Simulation summary

According to HSE06 on r²SCAN geometries, the inversion domain boundary described by Holt's model, with (10-10) boundary plane, in SiC [P6_3mc] (with an in-plane translation away from the ideal structure) (remark: not checked against measurements) has a fault energy per unit area of 2038 mJ/m².